{"formula": "single Pt atom adsorbed on the Cu(110) surface at a biaxial tensile strain of 1.5%", "xc": "transition-state theory on r2SCAN+rVV10", "remark": "not checked against measurements", "adatom hop rate per path along the easy diffusion direction at 25 °C [s⁻¹]": 5700, "adatom hop rate per path along the easy diffusion direction at 100 °C [s⁻¹]": 290000, "adatom hop rate per path along the easy diffusion direction at 250 °C [s⁻¹]": 2.6e+07, "adatom hop rate per path along the easy diffusion direction at 400 °C [s⁻¹]": 3.1e+08}
{"formula": "single Ag adatom on Ir(111) with both in-plane lattice constants reduced by 1.5%", "xc": "transition-state theory on PBEsol with r2SCAN+rVV10's prefactor", "remark": "not checked against measurements", "adatom hop rate per path along the easy diffusion direction at 25 °C [s⁻¹]": 2e+10, "adatom hop rate per path along the easy diffusion direction at 100 °C [s⁻¹]": 4.6e+10}